At the r2SCAN+U level, Mn2Pd5O12 (P2/m, no. 10) shows a density ρ of 5.65 g/cm³ and an energy relative to the most stable decomposition products of 135 meV atom⁻¹.